DFT results

activated complex in the gas-phase addition reaction between CrO₂Cl₂ and NH₃ that gives Cr(NH₂O)(OH)Cl₂, elementary reaction 1 of 2 in the spin-singlet route by ωB97X-D3(BJ) (remark: spin-contaminated) → magnitude of the imaginary vibrational frequency 1326 cm⁻¹, chromium–nitrogen interatomic distance for the additional bond joining the reactants 3.00 angstrom, Cr-N Mayer bond order (extra bond between the reactants) 0.15, oxygen–nitrogen interatomic distance for the additional bond joining the reactants 1.75 angstrom, O-N Mayer bond order (extra bond between the reactants) 0.56, net Hirshfeld charge on the first reactant moiety -0.46 e
transition state for conversion of Mo(CH₂CHCH₂)₄ and HCl into Mo(CH₂CHCH₂)₃Cl and CH₃CHCH₂ by homogeneous vapor-phase protonolysis, elementary reaction 1 of 2 in the spin-singlet route by ωB97X-D3(BJ) → magnitude of the imaginary vibrational frequency 1094 cm⁻¹, net Hirshfeld charge on the first reactant moiety 0.34 e
transition state of the gas-phase protolysis Sc(Me-amd)Cp2 + HI → Sc(Me-amd)CpI + CpH, singlet path; Me-amd: N,N'-dimethylacetamidinate by ωB97X-D3(BJ) → magnitude of the imaginary vibrational frequency 867 cm⁻¹, net Hirshfeld charge on the first reactant moiety 0.09 e
transition state of the gas-phase protolysis Ti(N(CH3)2)4 + CH3CH(CH3)OH → Ti(CH3CH(CH3)O)(N(CH3)2)3 + HN(CH3)2, reaction path with spin multiplicity 1 by ωB97X-D3(BJ) → magnitude of the imaginary vibrational frequency 604 cm⁻¹, net Hirshfeld charge on the first reactant moiety -0.02 e
TS for the homogeneous vapor-phase exchange of ligands that converts ReF₆ and BH₃ into ReHF₅ and BH₂F, 2S+1 = 2, step 2 of a 2-step path by ωB97X-D3(BJ) → magnitude of the imaginary vibrational frequency 138 cm⁻¹, net Hirshfeld charge on the first reactant moiety -0.10 e, net spin population on the first reactant fragment 1.01
the transition state of the gas-phase ligand exchange Mo(CH2CHCH2)4 + Si2H6 → MoH(CH2CHCH2)3 + CH2CHCH2SiH2SiH3, singlet path by ωB97X-D3(BJ) → magnitude of the imaginary vibrational frequency 51 cm⁻¹, molybdenum–silicon interatomic distance for the additional bond joining the reactants 2.76 angstrom, Mo-Si Mayer bond order (extra bond between the reactants) 0.40, net Hirshfeld charge on the first reactant moiety 0.19 e
transition state of the gas-phase protolysis Ir(acac)3 + HI → Ir(acac)2I + Hacac, singlet path; Hacac: acetylacetone (enol), acac: acetylacetonate by ωB97X-D3(BJ) → magnitude of the imaginary vibrational frequency 124 cm⁻¹, net Hirshfeld charge on the first reactant moiety 0.36 e
transition state of the gas-phase protolysis NiCp2 + HBr → NiCpBr + CpH, triplet PES by ωB97X-D3(BJ) → magnitude of the imaginary vibrational frequency 79 cm⁻¹, net Hirshfeld charge on the first reactant moiety 0.00 e, net spin population on the first reactant fragment 1.97
the transition state of the gas-phase ligand exchange V(N(CH3)2)4 + AlH3 → VH(N(CH3)2)3 + AlH2(N(CH3)2), doublet path, step 1 of 2 by ωB97X-D3(BJ) → magnitude of the imaginary vibrational frequency 101 cm⁻¹, net Hirshfeld charge on the first reactant moiety 0.10 e, net spin population on the first reactant fragment 1.00
the transition state of the gas-phase ligand exchange RuOF4 + Al(CH3)2Cl → RuOClF3 + Al(CH3)2F, singlet path, step 1 of 2 by ωB97X-D3(BJ) → magnitude of the imaginary vibrational frequency 38 cm⁻¹, net Hirshfeld charge on the first reactant moiety 0.27 e
the transition state of the gas-phase ligand exchange WH2F4 + SiH4 → WH3F3 + SiH3F, singlet path by ωB97X-D3(BJ) (remark: a structure keeps a stray imaginary mode) → magnitude of the imaginary vibrational frequency 198 cm⁻¹, tungsten–silicon interatomic distance for the additional bond joining the reactants 2.98 angstrom, W-Si Mayer bond order (extra bond between the reactants) 0.21, net Hirshfeld charge on the first reactant moiety -0.07 e
transition state of the gas-phase protolysis TaH3Cp2 + CH3C(O)OH → TaH2(CH3C(O)O)Cp2 + H2, reaction path with spin multiplicity 1 by ωB97X-D3(BJ) → magnitude of the imaginary vibrational frequency 551 cm⁻¹, tantalum–hydrogen interatomic distance for the additional bond joining the reactants 2.44 angstrom, Ta-H Mayer bond order (extra bond between the reactants) 0.20, net Hirshfeld charge on the first reactant moiety -0.02 e